{"compound": "cesium rubidium magnesium chloride CsRbMg₂Cl₆", "space_group": "P6̄m2, hexagonal", "system": "(0001)-plane biaxial strain: -3%, cell clamped out of plane", "method": "GGA-PBE", "energy relative to the unstrained cell [meV/atom]": 6.850, "mean in-plane stress, positive in tension [GPa]": -1.228}
{"compound": "In₂BiSbTe₆", "system": "two-dimensional crystal, +2% uniaxial strain along the shortest lattice vector, other dimensions fixed", "method": "MACE-MPA-0 (machine-learned potential)", "energy relative to the unstrained cell [meV/atom]": 2.035, "uniaxial stress, positive in tension [N/m]": 0.972}
{"compound": "sodium silver chloride Na₂Ag₃Cl₅", "space_group": "C2/m, monoclinic", "system": "-2% equibiaxial strain in (100)", "method": "SevenNet-l3i5 (machine-learned potential)", "energy relative to the unstrained cell [meV/atom]": 2.370, "mean in-plane stress, positive in tension [GPa]": -0.854}
{"compound": "NiAs-type PtSb", "space_group": "P63/mmc", "system": "-2% biaxial strain in the (11-20) plane", "method": "PET-OMAD-S (machine-learned potential)", "energy relative to the unstrained cell [meV/atom]": 10.10, "mean in-plane stress, positive in tension [GPa]": -3.916}
{"compound": "Ba₂CsAsCl₂", "space_group": "P6̄m2, hexagonal", "system": "uniaxially strained by +2.25% along [112̄0], zero transverse strain", "method": "GGA-PBE", "energy relative to the unstrained cell [meV/atom]": 2.028, "uniaxial stress, positive in tension [GPa]": 0.786}
{"compound": "tetragonal TiBaO₃", "space_group": "P4mm, tetragonal", "system": "uniaxial [001] strain of +2.4%", "method": "revPBE", "energy relative to the unstrained cell [meV/atom]": 0.426, "uniaxial stress, positive in tension [GPa]": 0.603}
{"compound": "PbSi₇C₈", "space_group": "R3m, rhombohedral", "system": "+0.5% equibiaxial strain in (0001)", "method": "GGA-PBEsol", "energy relative to the unstrained cell [meV/atom]": 0.785, "mean in-plane stress, positive in tension [GPa]": 2.519}
{"compound": "gallium aluminum arsenide Ga₂AlAs₃", "space_group": "Imm2, orthorhombic", "system": "(001)-plane biaxial strain: +1.6%, cell clamped out of plane", "method": "GGA-PBEsol", "energy relative to the unstrained cell [meV/atom]": 5.603, "mean in-plane stress, positive in tension [GPa]": 2.403}
{"compound": "ordered W₀.₅Mo₀.₅N", "space_group": "P3̄m1, trigonal", "system": "(0001)-plane biaxial strain: +2%, cell clamped out of plane", "method": "GGA-PBE", "remark": "doubtful", "energy relative to the unstrained cell [meV/atom]": 19.07}
{"compound": "intermetallic AuAl₂Bi₂", "space_group": "C2/c, monoclinic", "system": "uniaxial [001] strain of +1%", "method": "MACE-MPA-0 (machine-learned potential)", "energy relative to the unstrained cell [meV/atom]": 0.226, "uniaxial stress, positive in tension [GPa]": 0.299}
{"compound": "ordered Sn₀.₇₅Ge₀.₂₅O₂", "space_group": "Cmmm, orthorhombic", "system": "uniaxially strained by +2% along [010], zero transverse strain", "method": "PET-OMAD-S (machine-learned potential)", "energy relative to the unstrained cell [meV/atom]": 5.384, "uniaxial stress, positive in tension [GPa]": 7.277}
{"compound": "ordered In₀.₂₅Ga₀.₇₅Te", "space_group": "P3m1, trigonal", "system": "uniaxially strained by +2% along [11̄00], zero transverse strain", "method": "PBE+D3(BJ)", "energy relative to the unstrained cell [meV/atom]": 2.341, "uniaxial stress, positive in tension [GPa]": 1.276}
{"compound": "ordered PbS₀.₂₅Se₀.₇₅", "space_group": "P4/mmm, tetragonal", "system": "uniaxial [001] strain of -3%", "method": "r²SCAN", "remark": "doubtful", "energy relative to the unstrained cell [meV/atom]": 12.09}
{"compound": "AlBN₂", "space_group": "P4̄m2, tetragonal", "system": "-2% equibiaxial strain in (100)", "method": "PBEsol+D3", "energy relative to the unstrained cell [meV/atom]": 14.36, "mean in-plane stress, positive in tension [GPa]": -14.57}
{"compound": "zinc sulfide ZnS", "space_group": "P3m1, trigonal", "system": "uniaxial [11̄00] strain of +2.4%", "method": "Stillinger-Weber (force field)", "energy relative to the unstrained cell [meV/atom]": 2.071, "uniaxial stress, positive in tension [GPa]": 1.436}
{"compound": "Al₃P₂As", "space_group": "P3m1, trigonal", "system": "uniaxial [0001] strain of +0.75%", "method": "GFN1-xTB (tight binding)", "energy relative to the unstrained cell [meV/atom]": 0.427, "uniaxial stress, positive in tension [GPa]": 0.859}
{"compound": "antifluorite Na₂Se", "system": "-1% equibiaxial strain in (110)", "method": "GGA-PBEsol", "energy relative to the unstrained cell [meV/atom]": 1.348, "mean in-plane stress, positive in tension [GPa]": -0.537}
{"compound": "lanthanum yttrium lutetium oxide La₂YLuO₆", "space_group": "Pm, monoclinic", "system": "uniaxial [001] strain of -3%", "method": "MACE-MPA-0+D3(BJ) (machine-learned potential)", "energy relative to the unstrained cell [meV/atom]": 4.354, "uniaxial stress, positive in tension [GPa]": -3.268}
{"compound": "indium copper oxide InCu₇O₄", "space_group": "P2/m, monoclinic", "system": "+3% equibiaxial strain in (100)", "method": "GGA-PBE", "energy relative to the unstrained cell [meV/atom]": 4.023, "mean in-plane stress, positive in tension [GPa]": 1.508}
{"compound": "potassium cadmium phosphide KCd₄P₃", "space_group": "R3̄m, rhombohedral", "system": "+1.5% equibiaxial strain in (0001)", "method": "PBEsol+D3(BJ)", "energy relative to the unstrained cell [meV/atom]": 3.839, "mean in-plane stress, positive in tension [GPa]": 1.713}
{"compound": "Na₂SiO₃", "space_group": "Cmc2₁, orthorhombic", "system": "+1% equibiaxial strain in (010)", "method": "WC", "energy relative to the unstrained cell [meV/atom]": 0.869, "mean in-plane stress, positive in tension [GPa]": 1.060}
{"compound": "HfZrSn2Se8", "system": "sheet, +1.2% uniaxial strain in its plane, at right angles to a shortest lattice vector", "method": "GGA-PBEsol", "energy relative to the unstrained cell [meV/atom]": 0.965, "uniaxial stress, positive in tension [N/m]": 0.614}
{"compound": "tin lead germanide SnPbGe₂", "space_group": "P4̄m2, tetragonal", "system": "uniaxial [001] strain of -3%", "method": "GGA-PBEsol", "energy relative to the unstrained cell [meV/atom]": 4.112, "uniaxial stress, positive in tension [GPa]": -1.345}
{"compound": "lanthanum yttrium aluminum oxide LaYAl₂O₆", "space_group": "I4̄2m, tetragonal", "system": "-3.6% equibiaxial strain in (001)", "method": "GGA-PBEsol", "energy relative to the unstrained cell [meV/atom]": 33.66, "mean in-plane stress, positive in tension [GPa]": -15.19}